DFT results

Calculations on monoclinic AuAs₃O₈ (C2/m) with r2SCAN+rVV10 yield an electron band mass of 0.64 mₑ.